The (11-20) surface plane of Cd1 Mg1 S1 Se1 (P3m1) (4.2 Å thin film) was studied in DFT (PBEsol), where its conduction band minimum below the vacuum level equals 3.59 eV.
An ultrathin sheet of Cd1 Ge1 Se2 (R3m) (N = 4 layers) was studied in rev-vdW-DF2, where its mean distance to the closest neighbouring atom equals 2.606 Å, its vertical height h between the lowest and highest atoms equals 28.28 Å and its mean interlayer spacing ⟨d⟩ equals 7.783 Å.
Within DFT (r2SCAN), a neutral Al vacancy (site 2 of 3) in TiNbAl6 (Cmmm) (48-atom cell) is found to have an electronic density of states near the Fermi level (within about 0.4 eV) of 0.385 states/eV per atom.
Within bond-order (force field), the (110) surface plane of zinc-blende ZnTe (19.3 Å thin film) is found to have a surface formation energy of 0.74 J/m^2. When the (110) surface of ZnTe (F-43m) is measured, the surface energy is 0.56 J/m² ((110) face, fracture energy, fracture experiments).
Within DFT (r2SCAN), the (11-20) surface of Co2NiSi6 (P-3m1) (7.5 Å film) is found to have an electronic density of states near the Fermi level (within about 0.2 eV) of 0.508 states/eV per atom.
Within DFT (PBEsol), an Al-for-Zn substitution in Cd1 Mg2 O4 Zn1 (Amm2) (1 out of 4) is found to have a substitutional energy of -2.98 eV.
F substituting for O (site 4 of 5) in TiSiO4 (C2) (12.5% F) was studied in LAK, where its total spin magnetic moment of the cell equals 1 μ_B and its maximum atom-resolved spin moment equals 0.484 μ_B.
A neutral vacant K site in K1 Na1 O3 Ti1 (C2/c) (36-atom simulation cell) was studied in DFT (LDA), where its total spin magnetic moment of the cell equals 0.994 μ_B and its maximum atom-resolved spin moment equals 0.092 μ_B.
Within MACE-MPA-0 (machine-learned potential), TlGa3Al4 (R-3m) is found to have an enthalpy of formation of 0.15 eV atom⁻¹.
The (100) surface of SrPbZrTiO6 (I-4) (8.6 Å film) was studied in revPBE (remark: doubtful: it includes the strain energy of another functional's geometry), where its surface formation energy equals 0.86 J/m^2.
Ni4 V1 Zr1 (C2/m) was studied in PET-OMat-S (machine-learned potential) (remark: without LO-TO splitting), where its maximum zone-center phonon frequency (no LO-TO splitting) equals 288 cm⁻¹.
Within DFT (PBE), the (100) surface of tetragonal YOCl (P4/nmm) (5.9 Å film) is found to have a surface formation energy of 0.77 J/m^2.